Computed values

Within hybrid DFT (HSE06), YbGd2In3 (space group P-3m1) (remark: doubtful: it includes the strain energy of another functional's geometry) is found to have an alloy formation enthalpy from the Pm-3m parent compounds YbIn and GdIn of 3.855 meV per atom.